Calculations on Ti$_2$VIn (space group P4/mmm, no. 123) with r²SCAN yield a mean interband ε2 from 800 to 2500 nm of 29.